Computed values

DFT-PBEsol predicts that WN [P63mc] (-0.8% biaxial strain in the (0001) plane) has a theoretical band gap of 0.00 eV.
LAK predicts that SnNb3Se6Te2 [P3m1] (at 4.5 GPa) has a density of states within about 0.4 eV of the Fermi level of 0.535 states/eV per atom.